Calculated properties

| formula | space group | system | theory | remark | result |
|---|---|---|---|---|---|
| PtTe (platinum telluride) | R3̄m | tin dopant on a platinum site (Sn_Pt), on 1 of 14 sublattice sites | r2SCAN+D3(BJ) | - | substitution energy 0.86 eV |
| intermetallic Mg₂Y₃Au₃Zn(010) slab | Amm2 | 6.5-Å-thick slab | r²SCAN | - | surface energy 1.33 J/m² |
| intermetallic FePt₄ | R3̄m | - | MEAM (force field) | - | volume 14.5 Å³ per atom |
| intermetallic Ni₃Au₂CuSn₂ | Pm | neutral antisite copper on the nickel sublattice (Cu_Ni) (site 3 of 3), 32-atom host supercell | HSE06 | - | density of states within about 0.4 eV of the Fermi level 0.353 states/eV per atom |
| intermetallic LaPt₄In | F4̄3m | - | r²SCAN | - | density of states within about 0.4 eV of the Fermi level 0.421 states/eV per atom |
| Zr₂HfS₄Se₂ | P3̄m1 | neutral missing selenium atom (v_Se), 63-atom host supercell | mTASK | - | largest spin moment on one atom 0.288 μB |
| stannite SnCdAg₂S₄ | - | bismuth dopant on a sulfur site (Bi_S), on 1 of 16 sublattice sites | PBEsol+D3 | doubtful: it includes the strain energy of another functional's geometry | substitution energy 1.93 eV |
| TaNb₂MoGe₈ (tantalum niobium molybdenum germanide) | Pm | gallium dopant on a germanium site (Ga_Ge) (site 1 of 8), on 1 of 16 sublattice sites | HSE06 | - | substitution energy 0.67 eV |